Simulation summary

r²SCAN+rVV10 with HSE06 band edges predicts that K3OI(100)/GST(0001) has a ΔEv (K3OI relative to Ge2Sb2Te5) of -0.265 eV and a ΔEc (K3OI relative to Ge2Sb2Te5) of 1.76 eV. r²SCAN+rVV10 with HSE06 band edges gives I41/amd Mg2NF(101) on Pnnm OsAs2(010), fit 2 a ΔEv (Mg2NF relative to OsAs2) of -0.784 eV and a ΔEc (Mg2NF relative to OsAs2) of 1.63 eV. r²SCAN+rVV10 with HSE06 band edges predicts that trigonal silicon nitride (10-10)/germanium(110) has a ΔEv (Si3N4 relative to Ge) of -2.10 eV and a ΔEc (Si3N4 relative to Ge) of 3.37 eV. r²SCAN+rVV10 with HSE06 band edges gives F-43m CdS(100) on Cmc21 Cs2Se3(010) a ΔEv (CdS relative to Cs2Se3) of 0.0227 eV and a ΔEc (CdS relative to Cs2Se3) of 0.495 eV. r²SCAN+rVV10 with HSE06 band edges predicts that rhombohedral indium monoselenide (0001)/TiP2S6(110) has a ΔEv (InSe relative to TiP2S6) of 1.33 eV and a ΔEc (InSe relative to TiP2S6) of 0.130 eV. r²SCAN+rVV10 with HSE06 band edges predicts that I4/mmm Rb2HgO2(110) on P63mc CdSe(10-10) has a ΔEv (Rb2HgO2 relative to CdSe) of -0.696 eV and a ΔEc (Rb2HgO2 relative to CdSe) of 1.24 eV. r²SCAN+rVV10 with HSE06 band edges gives Ca3Ti2O7(100)/strontium bismuth tantalate (100) a ΔEv (Ca3Ti2O7 relative to SrBi2Ta2O9) of -0.0657 eV and a ΔEc (Ca3Ti2O7 relative to SrBi2Ta2O9) of 0.231 eV. r²SCAN+rVV10 with HSE06 band edges predicts that Pmc21 AlInN2(010) [wurtzite (10-10)] on F-43m GaP(100), fit 2 has a ΔEv (AlInN2 relative to GaP) of -0.994 eV and a ΔEc (AlInN2 relative to GaP) of -0.692 eV. r²SCAN+rVV10 with HSE06 band edges gives BBO(11-20)/cubic germanium telluride (111) a ΔEv (BaB2O4 relative to GeTe) of -4.16 eV and a ΔEc (BaB2O4 relative to GeTe) of 2.28 eV. r²SCAN+rVV10 with HSE06 band edges gives copper zinc silicon sulfide (110)/aluminum nitride (10-10) a ΔEv (Cu2ZnSiS4 relative to AlN) of 1.13 eV and a ΔEc (Cu2ZnSiS4 relative to AlN) of -1.82 eV. r²SCAN+rVV10 with HSE06 band edges gives gallium(II) sulfide (0001)/CaCd2P2(0001) a ΔEv (GaS relative to CaCd2P2) of -1.84 eV and a ΔEc (GaS relative to CaCd2P2) of -1.18 eV. r²SCAN+rVV10 with HSE06 band edges predicts that NaTlO2(10-14)/zinc selenide (110) has a ΔEv (NaTlO2 relative to ZnSe) of -1.65 eV and a ΔEc (NaTlO2 relative to ZnSe) of -2.16 eV.